Simulation summary

Compound & Space group & Theory & Cu-site μ$_{spin}$ magnitude (incl. SOC) [μB] & Cm spin moment magnitude (with SOC) [μB] & Total spin magnetic moment with spin-orbit coupling [μB per formula unit] \\
\hline
tetragonal NaCu$_2$CmF$_8$ & I422 & r2SCAN & 0.75 & 6.26 & 4.84 \\